DFT results

With r2SCAN, we obtain for a trigonal VTaC(11-20) slab (P3m1) (slab thickness = 6.0 Å) (remark: doubtful: it includes the strain energy of another functional's geometry) a surface formation energy of 3.6 J m⁻². With PBEsol, we obtain for a hexagonal W2CSi(11-20) slab (P-6m2) (slab thickness = 8.9 Å) a surface formation energy of 2.9 J m⁻². Calculations on a Re-on-W substitution (Re_W) (next to 4 V and 4 W) in monoclinic W2VNb (P2/m) (dopant: Re, 6.25%) with PBE yield a near-Fermi-level density of states (DOS, window half-width ≈ 0.4 eV) of 0.736 states/eV per atom. Calculations on the (110) surface of TiMo6 (C2/m) (8.6 Å film) with PBEsol yield an electron work function of 4.4 eV.